{"formula": "antifluorite Na2Se", "sg": "Fm-3m", "case": "(110) surface, 19.4 Å film", "xc": "HSE06@PBE", "theoretical electronic band gap [eV]": 2.75}
{"formula": "rhombohedral LaAlO3", "case": "N_O, 8.33% N doping", "xc": "LDA", "lattice constant a [Å]": 5.311, "c [Å]": 13.05, "mean distance between the dopant and its 2 nearest neighbours [Å]": 1.919, "change in average atomic volume [%]": 0.728}